First-principles data

Task: estimate the PW91 result for InGaAl2As3Sb (P21) (at 6 GPa).
Answer: cell volume per atom 25 Å3/atom

Task: estimate the r²SCAN result for Hf (Im-3m).
Answer: average DOS within approximately ±0.2 eV of the Fermi level 1.857 states/eV per atom and mean Fermi velocity ⟨vF⟩ 3.915 10⁵ m/s

Task: estimate the LDA result for InAlN2 (P3m1, #156) ([0001] axis strained uniaxially by -1.5%).
Answer: mh* (harmonic average over directions) 0.464 m_0

Q: What does LDA give for a sheet of GeSSe (uniaxial strain of -1.2% in the sheet plane, transverse to the shortest primitive vector)?
A: The energy difference ΔE with respect to the unstrained lattice is 0.257 meV atom⁻¹ and the uniaxial stress as force per unit width (positive for tension) is -0.669 N/m.